{"formula": "gaseous Si(allyl)F3⁻", "case": "doublet, anion of: (allyl)trifluorosilane", "xc": "ωB97X-D3(BJ)", "remark": "the ion is at best metastable", "smallest F-Si-allyl angle [degrees]": 104, "largest F-Si-allyl angle [degrees]": 133}